Simulation summary

1. CaLaBi6 (P4/mmm), In substituting for Bi (next to 8 Bi and 4 Ca), 1 in 24: HSE12 N(E) within ~0.4 eV of EF 0.459 states/eV per atom
2. Hf₄Al₃ (P6/mmm), at a (0001) biaxial strain of +3%: PBEsol N(E) within ~0.4 eV of EF 0.514 states/eV per atom
3. Ti₂PtAl₃ (P6₃/mmc), neutral aluminum on the platinum site (Al_Pt), supercell of 36 atoms: HSE06 N(E) within ~0.4 eV of EF 0.374 states/eV per atom, spin polarization P close to the Fermi level -23.52 %, largest atomic spin magnetic moment 1.006 Bohr magnetons
4. FeCo₄Ni₇ (P1̄): LDA N(E) within ~0.4 eV of EF 1.192 states/eV per atom, spin polarization P close to the Fermi level -57.79 %, largest atomic spin magnetic moment 2.692 Bohr magnetons